Computed values

monoclinic ILi₃Te in P2₁/m by r²SCAN+rVV10 => net moment 0.0 μB per atom
trigonal Mg₂N₂Sr in P-3m1 by HSEsol => calculated band gap 3.0 eV
tetragonal BO₄V in I4₁/amd by DFT (PBE) => volume 8 Å³ per atom
trigonal F₂Ge in P3₁21 by r²SCAN+rVV10 => density 3.95 g/cm³, energy above competing phases 22 meV/atom, cohesive energy 4.15 eV/atom [measured: F2Ge (P212121): cohesive energy 4.19 eV per atom (heats of formation); F2Ge (orthorhombic, P212121): density 3.64 g/cm³ (298 K)]
cubic Cl₆Cs₂Th in Fm-3m by HSE06 with spin-orbit coupling => excess of the least direct gap over the band gap by HSE06 with spin-orbit coupling 0.00 eV, narrowing of HSE06's band gap by spin-orbit coupling 0.09 eV
VMn2Co3As3 in C2221 by DFT (r2SCAN) => net moment 0.8 μB per atom
hexagonal KPZn in P6₃/mmc by hybrid DFT (HSE06) => calculated band gap 1.6 eV
triclinic Cl₃Cr₂I₃ in P1 by r²SCAN+rVV10 => energy of formation -1.1 eV per atom
trigonal N₃Ta₂ in P-3m1 by r²SCAN+rVV10 => net moment 0.0 μB per atom
hexagonal CCr₂F₂ in P6₃mc by r²SCAN+rVV10 => net moment 0.0 μB per atom
monoclinic B₄TaW₃ in Pm by DFT (r2SCAN) => density 15.27 g/cm³, energy above competing phases 7 meV/atom, cohesive energy 7.58 eV/atom, states at Fermi level 0.34 per eV per atom
LiAlSi2O6 in C2/c, no spin by DFT (r2SCAN) => energy of formation -3.0 eV per atom [measured: LiAlSi2O6 (α-spodumene, C2/c): formation enthalpy -3053.5 kJ/mol (298.15 K)]
tetragonal Fe₂Ge₂Y in I4/mmm by DFT (PBEsol) => energy of formation -0.5 eV per atom
cubic CoH₆Na₄ in Im-3m by DFT (r2SCAN) => net moment 0.0 μB per atom
orthorhombic BCoFe₂ in Pnma by DFT (PBE) => volume 10 Å³ per atom
tetragonal CoTaTe in P4/nmm by r²SCAN+rVV10 => energy of formation 0.0 eV per atom